Computed values

V10Mo (C2/m), (001) surface, 16.8 Å film by r2SCAN+SOC (remark: doubtful: it includes the strain energy of another functional's geometry) -> γ_surf 3.10 J/m^2